amorphous HfO₂ with 6.7 OH/nm², reaction CoCp(CO)2 → Co(C5H5)(CO)* + CO (CoCp(CO)2 = dicarbonyl(cyclopentadienyl)cobalt), 10 Pa gas pressure, 1.19 nm² cell; transition-state theory on r2SCAN+rVV10 (remark: not checked against measurements; one patch of a glass that a learned potential made; other bonds change too); Arrhenius activation energy of desorption of the gaseous product (250 °C): 0.19 eV; log10 of the prefactor of desorption of the gaseous product in s⁻¹ (250 °C): 14.7; log10 of the rate constant of desorption of the gaseous product in s⁻¹ (250 °C): 12.8
TiN(100) (clean surface), Mo(CO)6 adsorbed on a full inhibitor layer of trimethoxy(propyl)silane (bound by Si(nPr)(OMe)3 → SiC5H13O2* + CH3O*; 1.7 per nm²), surface cell area 1.78 nm²; r2SCAN+rVV10; shortest distance from the molecule's O to the surface's Ti: 2.25 Å; height of the precursor's Mo above the undisturbed layer's top heavy atom: 0.8 Å; net Bader charge of the adsorbed molecule: -0.37 e
bare Cu(100), reaction [C6H6N]* + Ru(EtCp)2 → EtCp* + [C6H6N]Ru(EtCp) (Ru(EtCp)2 = bis(ethylcyclopentadienyl)ruthenium) at a full inhibitor layer of aniline (bound by aniline → C6H6N* + ½ H2; 3.9 per nm²), 1.01 nm² cell, gas at 10 Pa; transition-state theory on rev-vdW-DF2//r2SCAN+rVV10 (remark: not checked against measurements; a higher saddle may lie on the way; a surface atom is drawn up, over an unknown barrier; an inhibitor lifts off the surface, over an unknown barrier; crowded by its periodic images; from a constrained structure, not a true saddle; the true top may be higher; with estimated vibrations); log10 of the net rate per site in s⁻¹, ignoring competing reactions (150 °C): -40.5; log10 of the net rate per site in s⁻¹, ignoring competing reactions (250 °C): -32.9; log10 of the net rate per site in s⁻¹, ignoring competing reactions (350 °C): -27.7
pristine Ru(0001), reaction Hf(MeCp)2Me2 → C14H19Hf* + H* (by C-H scission; Hf(MeCp)2Me2 = dimethylbis(methylcyclopentadienyl)hafnium) at a full inhibitor layer of aniline (bound by aniline → C6H6N* + ½ H2; 1.9 per nm²), less one molecule per cell,, surface cell area 1.57 nm²; r2SCAN+rVV10 (remark: not checked against measurements); transition-state energy (relative to the separated reactants): -1.80 eV; shift of the transition-state energy by the inhibitor (inhibited less uninhibited surface, each at its best site): 0.92 eV; reaction energy (from the separated reactants to the adsorbed products): -2.05 eV